Computed values

crystal; space group; method; smallest interatomic separation [Å]
Y2Fe2CSn2; C2/m; PBEsol; 1.748